Simulation summary

rhombohedral Sc$_8$As$_3$PS$_3$ (#166)
functional: r²SCAN
interband ε$_2$ at 0.5 eV: 43
interband ε$_2$ at 0.75 eV: 22
interband ε$_2$ at 1 eV: 19
interband ε$_2$ at 1.25 eV: 9.8
interband ε$_2$ at 1.5 eV: 7.5
interband ε$_2$ at 2 eV: 6.5

monoclinic Sr$_3$Ni$_2$As$_4$ (#12)
functional: r²SCAN
interband ε$_2$ at 0.5 eV: 12
interband ε$_2$ at 0.75 eV: 8.7
interband ε$_2$ at 1 eV: 10
interband ε$_2$ at 1.25 eV: 15
interband ε$_2$ at 1.5 eV: 20
interband ε$_2$ at 2 eV: 16

La2AgIn (Fm-3m)
functional: r²SCAN
interband ε$_2$ at 3 eV: 9.1
interband ε$_2$ at 5 eV: 5.0

orthorhombic La$_5$In$_2$Ga (#55)
functional: r²SCAN
interband ε$_2$ at 3 eV: 10
interband ε$_2$ at 5 eV: 5.3

tetragonal Sc$_2$Mg$_2$AuCd$_3$ (#115)
functional: r²SCAN
interband ε$_2$ at 0.5 eV: 42
interband ε$_2$ at 0.75 eV: 46
interband ε$_2$ at 1 eV: 40
interband ε$_2$ at 1.25 eV: 25
interband ε$_2$ at 1.5 eV: 15
interband ε$_2$ at 2 eV: 9.8

tetragonal LaPt$_2$GaSi (#129)
functional: r²SCAN
interband ε$_2$ at 0.5 eV: 46
interband ε$_2$ at 0.75 eV: 57
interband ε$_2$ at 1 eV: 36
interband ε$_2$ at 1.25 eV: 27
interband ε$_2$ at 1.5 eV: 19
interband ε$_2$ at 2 eV: 13

Sr3Ir4Sn4 (I-43m)
functional: r²SCAN
interband ε$_2$ at 3 eV: 13
interband ε$_2$ at 5 eV: 7.7

orthorhombic TaCoB$_2$ (#62)
functional: r²SCAN
interband ε$_2$ at 0.5 eV: 77
interband ε$_2$ at 0.75 eV: 52
interband ε$_2$ at 1 eV: 61
interband ε$_2$ at 1.25 eV: 44
interband ε$_2$ at 1.5 eV: 30
interband ε$_2$ at 2 eV: 17

tetragonal La$_2$Pt$_2$Te (#127)
functional: r2SCAN+rVV10
interband ε$_2$ at 0.5 eV: 26
interband ε$_2$ at 0.75 eV: 27
interband ε$_2$ at 1 eV: 20
interband ε$_2$ at 1.25 eV: 25
interband ε$_2$ at 1.5 eV: 29
interband ε$_2$ at 2 eV: 16

tetragonal Ti$_2$VAg (#123)
functional: r²SCAN
interband ε$_2$ at 0.5 eV: 71
interband ε$_2$ at 0.75 eV: 42
interband ε$_2$ at 1 eV: 32
interband ε$_2$ at 1.25 eV: 29
interband ε$_2$ at 1.5 eV: 27
interband ε$_2$ at 2 eV: 23

monoclinic La$_3$Zr$_2$TaN$_6$ (#12)
functional: r²SCAN
interband ε$_2$ at 0.5 eV: 67
interband ε$_2$ at 0.75 eV: 27
interband ε$_2$ at 1 eV: 19
interband ε$_2$ at 1.25 eV: 14
interband ε$_2$ at 1.5 eV: 6.5
interband ε$_2$ at 2 eV: 2.4

monoclinic La$_2$Rh$_2$Ga$_3$ (#12)
functional: r²SCAN
interband ε$_2$ at 0.5 eV: 61
interband ε$_2$ at 0.75 eV: 47
interband ε$_2$ at 1 eV: 32
interband ε$_2$ at 1.25 eV: 24
interband ε$_2$ at 1.5 eV: 20
interband ε$_2$ at 2 eV: 18